Calculated properties

Sc2SbS (R-3m) by HSE06 => incompressibility 86 GPa
TlLi2AsS4 (I-42m) by PET-MAD-S 1.6 (machine-learned potential) => incompressibility 31 GPa
InIrS (Pmn21) by MACE-MPA-0 (machine-learned potential) (remark: doubtful: it relaxed to a cell whose proportions differ from the given one's by over 8%) => incompressibility 105 GPa
HgPtNbLi (F-43m) by PBEsol => incompressibility 163 GPa